Calculated properties

When an In atom (neighbours O at 2.16, 2.17, 2.22, 2.22, 2.26 and 2.28 Å; nearest metal Ga at 3.10 Å; 5.88 Å from the defect) at an O vacancy holding one H (charge 0; as H on metal; the missing O was bonded to 4 In; nearest metals In at 2.0 Å, In at 2.3 Å, In at 2.4 Å, Ga at 3.4 Å and Ga at 3.6 Å) in amorphous indium-gallium oxide (1:2 In:Ga) is calculated with LAK on r²SCAN geometries (remark: a learned potential made the glass; it may ionize in a larger cell; this form is never the stable one in HSE06), the net s spin on the atom (in its PAW sphere) is 0.008 electrons, the net p spin on the atom (in its PAW sphere) is 0.001 electrons and the net d spin on the atom (in its PAW sphere) is 0.000 electrons.
We ran LAK on r²SCAN geometries on an In atom (neighbours O at 2.06, 2.08 and 2.08 Å; nearest metal Zn at 3.07 Å; 1.89 Å from the defect) with the most spin in its sphere at an O vacancy with one H 3.6 Å away (charge 0; as H on metal; the missing O was bonded to 2 In and 2 Zn; the metals nearest to the vacant site are In at 1.9 Å, In at 2.2 Å, Zn at 2.3 Å, Zn at 2.5 Å and In at 3.5 Å) in amorphous mixed oxide of indium, gallium and zinc in the atomic proportions 1:1:4 (remark: a learned potential made the glass; it may ionize in a larger cell; this form is never the stable one in HSE06) and found that its net s spin on the atom (in its PAW sphere) is 0.081 electrons, its net p spin on the atom (in its PAW sphere) is 0.077 electrons and its net d spin on the atom (in its PAW sphere) is 0.008 electrons.
We ran HSE06 on r²SCAN geometries on an O atom (neighbours Ga at 1.90 Å (which has 4 O), In at 2.11 Å (5 O), In at 2.25 Å (5 O), In at 2.29 Å (4 O); 2.61 Å from the defect) at an O vacancy with one H 3.4 Å away (charge 0; as H on metal; the missing O was bonded to 2 In and 2 Ga; the metals nearest to the vacant site are In at 2.2 Å, In at 2.3 Å, Zn at 2.4 Å, In at 2.7 Å and Ga at 3.2 Å) in amorphous mixed oxide of indium, gallium and zinc in the atomic proportions 2:3:1 (remark: a learned potential made the glass; this form is never the stable one in HSE06) and found that its net s spin on the atom (in its PAW sphere) is 0.020 electrons and its net p spin on the atom (in its PAW sphere) is 0.045 electrons.
When an In atom (neighbours O at 2.07, 2.09, 2.16, 2.17 and 2.21 Å; nearest metal Ga at 3.00 Å; 5.84 Å from the defect) at an O vacancy holding one H (charge 0; as H on metal; the missing O was bonded to 1 In, 1 Ga and 1 Zn; nearest metals Ga at 1.7 Å, Zn at 2.2 Å, In at 2.6 Å, Zn at 3.1 Å and Zn at 3.5 Å) in amorphous InGaZnO4 of low density (5.53 g/cm³) is calculated with LAK on r²SCAN geometries (remark: a learned potential made the glass; this form is never the stable one in HSE06), the net s spin on the atom (in its PAW sphere) is 0.005 electrons, the net p spin on the atom (in its PAW sphere) is 0.003 electrons and the net d spin on the atom (in its PAW sphere) is 0.001 electrons.
We ran LAK on r²SCAN geometries on an O atom (neighbours Zn at 1.86 Å (which has 3 O), In at 2.07 Å (5 O), In at 2.13 Å (5 O); 2.74 Å from the defect) at interstitial H (charge 0; as H on metal; nearest metals Zn at 1.8 Å, In at 2.2 Å, In at 2.8 Å, In at 3.0 Å and Zn at 3.1 Å) in amorphous indium-zinc oxide (5:1 In:Zn) (remark: a learned potential made the glass; the structure isn't a minimum in HSE06; this form is never the stable one in HSE06) and found that its net s spin on the atom (in its PAW sphere) is 0.001 electrons and its net p spin on the atom (in its PAW sphere) is 0.047 electrons.
We ran HSE06 on r²SCAN geometries on a Zn atom (neighbours O at 1.92, 1.96 and 1.97 Å; nearest metal Zn at 2.91 Å; 4.09 Å from the defect) at an O vacancy holding one H (charge 0; as H on metal; the missing O was bonded to 1 In and 3 Zn; nearest metals Zn at 1.9 Å, Zn at 2.2 Å, Zn at 2.2 Å, In at 2.7 Å and Zn at 3.1 Å) in amorphous indium-zinc oxide (1:5 In:Zn) (remark: a learned potential made the glass; it may ionize in a larger cell; this form is never the stable one in HSE06) and found that its net s spin on the atom (in its PAW sphere) is 0.036 electrons, its net p spin on the atom (in its PAW sphere) is 0.037 electrons and its net d spin on the atom (in its PAW sphere) is 0.007 electrons.
We ran LAK on r²SCAN geometries on an O atom (neighbours Ga at 1.84 Å (which has 3 O), Ga at 1.84 Å (4 O), Zn at 2.03 Å (4 O); 3.35 Å from the defect) at an O vacancy holding one H (charge 0; as H on metal; the missing O was bonded to 3 Ga; nearest metals Ga at 1.6 Å, Ga at 2.0 Å, Ga at 2.1 Å, Zn at 3.2 Å and Zn at 3.3 Å) in amorphous gallium-zinc oxide (1:1 Ga:Zn) (remark: a learned potential made the glass; it may ionize in a larger cell; this form is never the stable one in HSE06) and found that its net s spin on the atom (in its PAW sphere) is 0.008 electrons and its net p spin on the atom (in its PAW sphere) is 0.060 electrons.
When a Ga atom (neighbours O at 1.78, 1.79 and 1.94 Å; nearest metal Ga at 2.70 Å; 1.83 Å from the defect) with the most spin in its sphere at an O vacancy with one H 2.1 Å away (charge 0; as H on metal; the missing O was bonded to 3 Ga; the metals nearest to the vacant site are Ga at 1.1 Å, Ga at 1.8 Å, Ga at 3.0 Å, Ga at 3.5 Å and Ga at 3.7 Å) in amorphous Ga2O3 is calculated with r²SCAN (remark: a learned potential made the glass; this form is never the stable one in HSE06), the net s spin on the atom (in its PAW sphere) is 0.052 electrons, the net p spin on the atom (in its PAW sphere) is 0.083 electrons and the net d spin on the atom (in its PAW sphere) is 0.021 electrons.
When an In atom (neighbours O at 2.15, 2.16, 2.18, 2.26, 2.28 and 2.31 Å; nearest metal In at 3.14 Å; 2.4 Å from the defect) at an O vacancy with one H 4.2 Å away (charge 0; as H on metal; the missing O was bonded to 1 In and 2 Ga; the metals nearest to the vacant site are In at 1.9 Å, Zn at 2.0 Å, In at 2.4 Å, In at 2.5 Å and Ga at 3.4 Å) in amorphous In-Ga-Zn oxide (In:Ga:Zn = 4:1:1) is calculated with r²SCAN (remark: a learned potential made the glass; the structure isn't a minimum in HSE06; this form is never the stable one in HSE06), the net s spin on the atom (in its PAW sphere) is -0.001 electrons, the net p spin on the atom (in its PAW sphere) is -0.001 electrons and the net d spin on the atom (in its PAW sphere) is 0.001 electrons.
When an H atom (neighbours Ga at 1.67 Å (which has 4 O), Zn at 1.75 Å (3 O); nearest O at 2.75 and 2.92 Å) at an O vacancy holding one H (charge 0; as H on metal; the missing O was bonded to 2 Ga and 1 Zn; nearest metals Zn at 1.7 Å, Ga at 2.1 Å, Ga at 2.1 Å, Ga at 3.4 Å and Zn at 3.4 Å) in amorphous gallium-zinc oxide (1:2 Ga:Zn) is calculated with r²SCAN (remark: a learned potential made the glass; it may ionize in a larger cell; this form is never the stable one in HSE06), the net s spin on the atom (in its PAW sphere) is 0.013 electrons.
We ran HSE06 on r²SCAN geometries on an H atom (neighbours Ga at 1.72 Å (which has 4 O), In at 1.84 Å (4 O); nearest O at 2.38 and 2.42 Å) at an O vacancy with one H 3.9 Å away (charge 0; as H on metal; the missing O was bonded to 1 In and 2 Ga; the metals nearest to the vacant site are Ga at 1.8 Å, In at 1.8 Å, Ga at 2.3 Å, In at 3.3 Å and Ga at 3.5 Å) in amorphous In-Ga oxide (In:Ga = 1:5) (remark: a learned potential made the glass; this form is never the stable one in HSE06) and found that its net s spin on the atom (in its PAW sphere) is 0.001 electrons.
When a Ga atom (neighbours O at 1.86, 1.89 and 1.95 Å; nearest metal Ga at 3.07 Å; 1.87 Å from the defect) with the most spin in its sphere at an O vacancy (charge +1; the missing O was bonded to 3 Ga; nearest metals Ga at 1.9 Å, Ga at 2.1 Å, Ga at 2.9 Å, Ga at 3.0 Å and Zn at 3.5 Å) in amorphous Ga-Zn oxide (Ga:Zn = 5:1) is calculated with HSE06 on r²SCAN geometries (remark: a learned potential made the glass; this form is never the stable one in HSE06), the net s spin on the atom (in its PAW sphere) is 0.141 electrons, the net p spin on the atom (in its PAW sphere) is 0.113 electrons and the net d spin on the atom (in its PAW sphere) is 0.006 electrons.
When an O atom (neighbours Ga at 1.85 Å (which has 3 O), Zn at 1.99 Å (4 O), In at 2.22 Å (6 O); 2.9 Å from the defect) at an O vacancy with one H 3.6 Å away (charge 0; as H on metal; the missing O was bonded to 3 In and 1 Ga; the metals nearest to the vacant site are Zn at 1.7 Å, Ga at 1.8 Å, In at 2.5 Å, Zn at 2.9 Å and Zn at 3.5 Å) in amorphous mixed oxide of indium, gallium and zinc in the atomic proportions 3:1:2 is calculated with r²SCAN (remark: a learned potential made the glass; this form is never the stable one in HSE06), the net s spin on the atom (in its PAW sphere) is 0.006 electrons and the net p spin on the atom (in its PAW sphere) is 0.052 electrons.
When a Ga atom (neighbours O at 1.85, 1.89 and 1.92 Å; H at 1.56 Å; nearest metal In at 3.05 Å; 1.56 Å from the defect) at an O vacancy holding one H (charge 0; as H on metal; the missing O was bonded to 2 In and 1 Ga; nearest metals In at 2.1 Å, Ga at 2.2 Å, In at 2.4 Å, Zn at 3.8 Å and In at 3.9 Å) in amorphous mixed oxide of indium, gallium and zinc in the atomic proportions 10:1:1 is calculated with LAK on r²SCAN geometries (remark: a learned potential made the glass; it may ionize in a larger cell; this form is never the stable one in HSE06), the net s spin on the atom (in its PAW sphere) is 0.006 electrons, the net p spin on the atom (in its PAW sphere) is 0.007 electrons and the net d spin on the atom (in its PAW sphere) is 0.003 electrons.
We ran r²SCAN on an In atom (neighbours O at 2.10, 2.16, 2.21, 2.33 and 2.41 Å; H at 1.93 Å; nearest metal Zn at 2.85 Å; 1.93 Å from the defect) at an O vacancy holding one H (charge 0; as H on metal; the missing O was bonded to 2 In and 1 Zn; nearest metals In at 1.9 Å, Zn at 2.0 Å, In at 2.5 Å, Ga at 3.3 Å and In at 3.5 Å) in amorphous mixed oxide of indium, gallium and zinc in the atomic proportions 3:1:1 (remark: a learned potential made the glass; it may ionize in a larger cell; this form is never the stable one in HSE06) and found that its net s spin on the atom (in its PAW sphere) is 0.007 electrons, its net p spin on the atom (in its PAW sphere) is 0.007 electrons and its net d spin on the atom (in its PAW sphere) is 0.004 electrons.
When an O atom (neighbours Ga at 1.82 Å (which has 3 O), Zn at 1.90 Å (4 O), Zn at 1.98 Å (5 O); 5.04 Å from the defect) at an O vacancy (charge +1; the missing O was bonded to 2 Ga and 1 Zn; nearest metals Ga at 1.9 Å, Zn at 2.3 Å, Ga at 2.4 Å, Zn at 3.1 Å and Ga at 3.5 Å) in amorphous mixed oxide of indium, gallium and zinc in the atomic proportions 1:1:2 is calculated with r²SCAN (remark: a learned potential made the glass; this form is never the stable one in HSE06), the net s spin on the atom (in its PAW sphere) is 0.005 electrons and the net p spin on the atom (in its PAW sphere) is 0.049 electrons.
When an H atom (neighbours Ga at 1.60 Å (which has 3 O), Ga at 2.05 Å (4 O); nearest O at 2.52 and 2.68 Å) at an O vacancy holding one H (charge 0; as H on metal; the missing O was bonded to 2 In and 2 Ga; nearest metals Ga at 1.9 Å, Ga at 2.1 Å, In at 2.2 Å, In at 2.6 Å and Ga at 3.4 Å) in amorphous indium-gallium oxide (2:1 In:Ga) is calculated with HSE06 on r²SCAN geometries (remark: a learned potential made the glass; the structure isn't a minimum in HSE06; it may ionize in a larger cell; this form is never the stable one in HSE06), the net s spin on the atom (in its PAW sphere) is 0.007 electrons.
When a Zn atom (neighbours O at 1.93, 1.94, 2.21 and 2.34 Å; H at 1.75 Å; nearest metal Ga at 2.85 Å; 1.75 Å from the defect) at an O vacancy holding two H (charge +1; as H2; the missing O was bonded to 2 Ga and 2 Zn; nearest metals Ga at 2.2 Å, Ga at 2.3 Å, Zn at 2.3 Å, Zn at 2.4 Å and Zn at 3.4 Å) in amorphous gallium-zinc oxide (2:1 Ga:Zn) is calculated with r²SCAN (remark: a learned potential made the glass; this form is never the stable one in HSE06), the net s spin on the atom (in its PAW sphere) is 0.040 electrons, the net p spin on the atom (in its PAW sphere) is 0.031 electrons and the net d spin on the atom (in its PAW sphere) is 0.016 electrons.
We ran LAK on r²SCAN geometries on an In atom (neighbours O at 2.05, 2.13 and 2.21 Å; nearest metal Zn at 2.95 Å; 2.86 Å from the defect) with the most spin in its sphere at an O vacancy holding one H (charge 0; as H on metal; the missing O was bonded to 2 In and 1 Zn; nearest metals Zn at 1.9 Å, In at 2.1 Å, In at 2.9 Å, In at 3.2 Å and In at 3.4 Å) in amorphous indium-zinc oxide (1:1 In:Zn) (remark: a learned potential made the glass; it may ionize in a larger cell; this form is never the stable one in HSE06) and found that its net s spin on the atom (in its PAW sphere) is 0.241 electrons, its net p spin on the atom (in its PAW sphere) is 0.106 electrons and its net d spin on the atom (in its PAW sphere) is -0.014 electrons.
When an H atom (neighbours Zn at 1.73 Å (which has 4 O), In at 1.83 Å (4 O); nearest O at 2.24 and 2.63 Å) at an O vacancy with one H 2.6 Å away (charge 0; as H on metal; the missing O was bonded to 3 In and 1 Zn; the metals nearest to the vacant site are In at 1.8 Å, Zn at 1.9 Å, In at 2.2 Å, In at 2.7 Å and In at 3.4 Å) in amorphous indium-zinc oxide (2:1 In:Zn) is calculated with r²SCAN (remark: a learned potential made the glass; the structure isn't a minimum in HSE06; it may ionize in a larger cell; this form is never the stable one in HSE06), the net s spin on the atom (in its PAW sphere) is 0.014 electrons.
When an In atom (neighbours O at 2.17, 2.24, 2.24, 2.24 and 2.31 Å; nearest metal Ga at 2.96 Å; 1.95 Å from the defect) with the most spin in its sphere at an O vacancy with one H 3.2 Å away (charge 0; as H on metal; the missing O was bonded to 4 In; the metals nearest to the vacant site are In at 1.9 Å, In at 2.0 Å, In at 2.4 Å, In at 3.8 Å and In at 3.8 Å) in amorphous indium-gallium oxide (3:1 In:Ga) is calculated with HSE06 on r²SCAN geometries (remark: a learned potential made the glass; it may ionize in a larger cell; this form is never the stable one in HSE06), the net s spin on the atom (in its PAW sphere) is 0.156 electrons, the net p spin on the atom (in its PAW sphere) is 0.060 electrons and the net d spin on the atom (in its PAW sphere) is 0.007 electrons.
When an In atom (neighbours O at 2.03, 2.13, 2.15, 2.20 and 2.21 Å; nearest metal Ga at 2.96 Å; 4.95 Å from the defect) at an O vacancy holding one H (charge 0; as H on metal; the missing O was bonded to 1 In, 1 Ga and 1 Zn; nearest metals Ga at 2.1 Å, Zn at 2.2 Å, In at 2.5 Å, Zn at 3.0 Å and Zn at 3.5 Å) in amorphous mixed oxide of indium, gallium and zinc in the atomic proportions 4:2:3 is calculated with HSE06 on r²SCAN geometries (remark: a learned potential made the glass; it may ionize in a larger cell; this form is never the stable one in HSE06), the net s spin on the atom (in its PAW sphere) is 0.007 electrons, the net p spin on the atom (in its PAW sphere) is 0.006 electrons and the net d spin on the atom (in its PAW sphere) is 0.004 electrons.
When a Zn atom (neighbours O at 1.92, 1.94, 1.95 and 1.98 Å; nearest metal Zn at 2.90 Å; 4.97 Å from the defect) at an O vacancy holding one H (charge 0; as H on metal; the missing O was bonded to 1 Ga and 2 Zn; nearest metals Zn at 1.6 Å, Ga at 1.9 Å, Zn at 1.9 Å, Zn at 3.1 Å and Zn at 3.5 Å) in amorphous gallium-zinc oxide (1:5 Ga:Zn) is calculated with LAK on r²SCAN geometries (remark: a learned potential made the glass; it may ionize in a larger cell; this form is never the stable one in HSE06), the net s spin on the atom (in its PAW sphere) is 0.003 electrons, the net p spin on the atom (in its PAW sphere) is 0.004 electrons and the net d spin on the atom (in its PAW sphere) is 0.003 electrons.
When an O atom (neighbours Zn at 1.95 Å (which has 4 O), Zn at 2.07 Å (3 O), In at 2.24 Å (5 O), In at 2.30 Å (6 O); 2.66 Å from the defect) at an O vacancy with one H 2.7 Å away (charge 0; as H on metal; the missing O was bonded to 1 In and 3 Zn; the metals nearest to the vacant site are Zn at 1.9 Å, Zn at 2.0 Å, In at 2.2 Å, Zn at 2.2 Å and Zn at 3.1 Å) in amorphous mixed oxide of indium, gallium and zinc in the atomic proportions 5:1:6 is calculated with LAK on r²SCAN geometries (remark: a learned potential made the glass; it may ionize in a larger cell; this form is never the stable one in HSE06), the net s spin on the atom (in its PAW sphere) is 0.005 electrons and the net p spin on the atom (in its PAW sphere) is 0.026 electrons.
When an In atom (neighbours O at 2.11, 2.12, 2.14, 2.16 and 2.36 Å; nearest metal Ga at 2.98 Å; 2.35 Å from the defect) at an O vacancy with one H 2.3 Å away (charge 0; as H on metal; the missing O was bonded to 4 In; the metals nearest to the vacant site are In at 1.9 Å, In at 2.3 Å, In at 2.6 Å, In at 2.8 Å and In at 3.5 Å) in amorphous mixed oxide of indium, gallium and zinc in the atomic proportions 2:1:1 is calculated with r²SCAN (remark: a learned potential made the glass; this form is never the stable one in HSE06), the net s spin on the atom (in its PAW sphere) is 0.007 electrons, the net p spin on the atom (in its PAW sphere) is 0.009 electrons and the net d spin on the atom (in its PAW sphere) is 0.004 electrons.
When a Zn atom (neighbours O at 1.93, 1.96 and 2.00 Å; nearest metal Zn at 2.86 Å; 1.95 Å from the defect) at an O vacancy with one H 3.9 Å away (charge 0; as H on metal; the missing O was bonded to 1 In and 3 Zn; the metals nearest to the vacant site are In at 1.9 Å, Zn at 1.9 Å, In at 2.4 Å, In at 2.6 Å and Zn at 3.2 Å) in amorphous In-Zn oxide (In:Zn = 1:2) is calculated with LAK on r²SCAN geometries (remark: a learned potential made the glass; it may ionize in a larger cell; this form is never the stable one in HSE06), the net s spin on the atom (in its PAW sphere) is 0.049 electrons, the net p spin on the atom (in its PAW sphere) is 0.046 electrons and the net d spin on the atom (in its PAW sphere) is 0.000 electrons.
We ran r²SCAN on an In atom (neighbours O at 2.05, 2.16, 2.19, 2.21, 2.36 and 2.60 Å; nearest metal Zn at 3.18 Å; 4.51 Å from the defect) at an O vacancy with one H 3.1 Å away (charge 0; as H on metal; the missing O was bonded to 2 In and 2 Ga; the metals nearest to the vacant site are Zn at 2.2 Å, In at 2.2 Å, In at 2.3 Å, In at 2.5 Å and Ga at 3.6 Å) in amorphous mixed oxide of indium, gallium and zinc in the atomic proportions 3:2:1 (remark: a learned potential made the glass; it may ionize in a larger cell; this form is never the stable one in HSE06) and found that its net s spin on the atom (in its PAW sphere) is 0.011 electrons, its net p spin on the atom (in its PAW sphere) is 0.002 electrons and its net d spin on the atom (in its PAW sphere) is 0.000 electrons.